Q: What does HSE06 give for AuNa₃O (#221)?
A: The calculated electronic band gap is 1.81 eV.

Q: What does at 0 K, r2SCAN give for LuCaNaH₆ (#174)?
A: The maximum rij^S is 0.27 pm/V, the maximum clamped EO figure of merit n³r/εr (εr in the field direction) is 0.26 pm/V and the maximum clamped electro-optic figure of merit n³r is 2.3 pm/V.

Q: What does r²SCAN give for Ti₂B₂C (#166)?
A: The resistivity ρ at 300 K is 6.6 μΩ-cm.

Task: estimate the r²SCAN result for trirutile ZnSb₂O₆.
Answer: E_f -1.60 eV atom⁻¹

Q: What does r2SCAN, harmonic give for Cd₃NaSbO₆ (#167) (element: Sb)?
A: The lowest zone-center optical phonon frequency from r2SCAN (imaginary modes shown as negative) is -27 cm-1, the ω_max(Γ) (r2SCAN, no LO-TO splitting) is 686 cm-1, the minimum r2SCAN phonon frequency at cell-doubling zone-boundary points (negative if imaginary) is 27 cm-1, the frequency of the most unstable phonon mode from r2SCAN (negative, or 0 if all modes are stable) is -27 cm-1 and the highest phonon frequency calculated with r2SCAN is 686 cm-1.

Q: What does r²SCAN give for TlPdYb (#189)?
A: The total magnetic moment per atom is 0.00 μB per atom.

Q: What does PBEsol give for SnHfBa₂O₆ (#225)?
A: The V/N is 14.2 Å3/atom.

Q: What does PBEsol give for AlTaIr₂ (#139)?
A: The V/N is 14.8 Å3/atom.